Calculations on an AsGaIn≡As• centre near the interface of Al2O3 on As-terminated In0.5Ga0.5As(001) (1.4 Å into the In0.5Ga0.5As from interface 2, the lower As-terminated (001) face of In0.5Ga0.5As against Al2O3, total charge 0, reaction: among the atoms of As-Cl + H2O, a step that breaks As-Cl, Al-O, Al-O and O-H and forms As-O, O-H, O-Al, Al-Cl and Al-O) with HSE06 hybrid DFT (remark: one path at one site in one model; a more direct path may be much lower; an end point may not be fully relaxed; more than one step, with one saddle converged; not checked against measurements) yield an energy of the activated complex (ref. charge-neutral passivated site alone and free H2O) of 1.38 eV.